ωB97X-D3(BJ) run on gaseous MgF, name: magnesium monofluoride finished: R_Mg–F = 1.771 Å
PBE0-D3(BJ) run on gaseous MgF2 finished: Mg-F bond distance, center to ligand = 1.747 Å, IAO charge on the central Mg = 1.79 e, atoms-in-molecules (AIM) charge of the central Mg atom = 1.78 e